Simulation summary

Crystal, Space group, System, Functional, Result
MgPb2SnS4, C2/m, -, DFT (PBEsol), lowest optical phonon frequency at Γ (imaginary shown as negative) 51.49 cm⁻¹
ZrTaW, Imma, -, PET-OMAD-S (machine-learned potential), lowest optical phonon frequency at Γ (imaginary shown as negative) 95.71 cm⁻¹
Sc2S2Te, Immm, -, PET-MAD-S 1.6 (machine-learned potential), lowest optical phonon frequency at Γ (imaginary shown as negative) 46.91 cm⁻¹
AlB2-type HfB2, P6/mmm, +2% uniaxial strain along [0001], DFT (r2SCAN), lowest optical phonon frequency at Γ (imaginary shown as negative) 433.2 cm⁻¹
EuAgAl3, I4mm, -, DFT (PBEsol), lowest optical phonon frequency at Γ (imaginary shown as negative) 86.40 cm⁻¹
MgInCoCl6, P312, -, MACE-MPA-0 (machine-learned potential), lowest optical phonon frequency at Γ (imaginary shown as negative) 44.11 cm⁻¹
bixbyite nickelic oxide, -, -, DFT (r2SCAN), lowest optical phonon frequency at Γ (imaginary shown as negative) 148.8 cm⁻¹
SnSi2O6, C2, -, DFT (PBEsol), lowest optical phonon frequency at Γ (imaginary shown as negative) 110.1 cm⁻¹; one-third of the trace of the high-frequency dielectric tensor 2.828; mean long-wavelength refractive index 1.681
ordered Si0.5Ge0.375Sn0.125, Pmm2, "+4.5% biaxial strain in the (010) plane, other dimensions held", DFT (r2SCAN), lowest optical phonon frequency at Γ (imaginary shown as negative) 80.77 cm⁻¹
AgCu2Cl4, P-42m, -, AM05, lowest optical phonon frequency at Γ (imaginary shown as negative) 38.71 cm⁻¹
RbInAs, C2/m, -, MACE-MPA-0 (machine-learned potential), lowest optical phonon frequency at Γ (imaginary shown as negative) 49.05 cm⁻¹
Fe2PtNi9, Cmmm, -, MACE-MPA-0 (machine-learned potential), lowest optical phonon frequency at Γ (imaginary shown as negative) 90.43 cm⁻¹
C12H8N2Se4, P-1, -, rVV10, lowest optical phonon frequency at Γ (imaginary shown as negative) 26.67 cm⁻¹
Ta2IrCo3Ni2, Cmmm, -, hybrid DFT (HSE06), lowest optical phonon frequency at Γ (imaginary shown as negative) 125.2 cm⁻¹
Ba2SrY3Ag3Sn3, Imm2, -, SevenNet-0 (machine-learned potential), lowest optical phonon frequency at Γ (imaginary shown as negative) 25.00 cm⁻¹
Cd2Al2Te5, P-3m1, -, MACE-MPA-0+D3(BJ) (machine-learned potential), lowest optical phonon frequency at Γ (imaginary shown as negative) 16.70 cm⁻¹
Sc2GaAlN4, I-4, +1.5% uniaxial strain along [110], DFT (r2SCAN), lowest optical phonon frequency at Γ (imaginary shown as negative) 231.5 cm⁻¹; one-third of the trace of the high-frequency dielectric tensor 5.703; mean long-wavelength refractive index 2.388
Ti3Ag3Pd2, R-3m, -, SevenNet-l3i5 (machine-learned potential), lowest optical phonon frequency at Γ (imaginary shown as negative) 40.84 cm⁻¹
IrTi4Al5, P4/mmm, -, PET-OMat-S (machine-learned potential), lowest optical phonon frequency at Γ (imaginary shown as negative) 68.25 cm⁻¹
Zr8C4N, P-4m2, -, SevenNet-l3i5 (machine-learned potential), lowest optical phonon frequency at Γ (imaginary shown as negative) 108.4 cm⁻¹
Mg2AsBiO6, R3, -, MACE-MPA-0 (machine-learned potential), lowest optical phonon frequency at Γ (imaginary shown as negative) 117.8 cm⁻¹
Si3As4, P-43m, -, DFT (r2SCAN), lowest optical phonon frequency at Γ (imaginary shown as negative) 103.2 cm⁻¹
NaNCO, R3m, -, CHGNet 0.3.0 (machine-learned potential), lowest optical phonon frequency at Γ (imaginary shown as negative) 118.2 cm⁻¹
Ru7Ga3, C2/m, -, MACE-MPA-0 (machine-learned potential), lowest optical phonon frequency at Γ (imaginary shown as negative) -83.28 cm⁻¹